initially clean amorphous HfO2 in which O is replaced by 2 Br, 0.8 per square nanometre, recoil ejection of Br from the surface, single trajectory, Br bonded to 2 Hf atoms of the slab and 0.40 Å lower than the highest atom, given 6.696 eV of kinetic energy along the outward normal, 1.19 nm² supercell, T = 0 K
functional: r2SCAN molecular dynamics
remark: the fragment may still share charge with the slab where its flight was stopped; a learned potential made the glass
atomic-sphere magnetic moment of the Br at t = 14.34 fs: 0.00 μ_B
atomic-sphere magnetic moment of the Br at t = 26.45 fs: 0.00 μ_B
atomic-sphere magnetic moment of the Br at t = 42.26 fs: 0.00 μ_B
atomic-sphere magnetic moment of the Br at t = 59.65 fs: 0.00 μ_B
atomic-sphere magnetic moment of the Br at t = 77.65 fs: 0.00 μ_B
atomic-sphere magnetic moment of the Br at t = 95.65 fs: 0.00 μ_B